First-principles data

## Rb2VCS (P-6m2)
PET-OMat-S (machine-learned potential) results
remark: without LO-TO splitting
top optical phonon: 473 cm⁻¹

## rhombohedral LaSc2LuO6 (R3)
PBE results
remark: doubtful
hole mass (harmonic mean over directions): 2.315 m_e

## rhombohedral LuGaAl2O6 (R3)
PBE results
energy of formation: -2.8 eV per atom

## InSbNP (P3m1), +2% biaxial strain in the (0001) plane
PET-OMAD-S+D3(BJ) (machine-learned potential) results
volume: 21 Å³ per atom

## BiSbTe3 (R3m)
PBE+D3(BJ) results
volume: 32 Å³ per atom

## orthorhombic AuCuAl4 (Cccm)
PBE results
remark: doubtful: it includes the strain energy of another functional's geometry
energy of formation: -0.2 eV per atom

## Al2SnO5 (Cmcm)
rigid-ion Morse (force field) results
volume: 11 Å³ per atom

## monoclinic W4Se7Te (Cm), ε = +1.6% along [010], all other strain components zero
PBE+D3(BJ) results
remark: doubtful
mean electron mass: 0.50 electron masses

## Mg3MnFeO5 (Cm)
PBE+U results
net moment: 0.0 μB per atom

## Ga2AlSb3 (I-4m2)
PBE results
volume: 30 Å³ per atom

## Pb3ZrTi2O9 (Pm)
PBEsol results
energy of formation: -2.4 eV per atom

## rhombohedral ScGa2AlO6 (R3), constrained to the ScIn2AlO6 lattice
HSE03 results
calculated smallest direct gap: 4.136 eV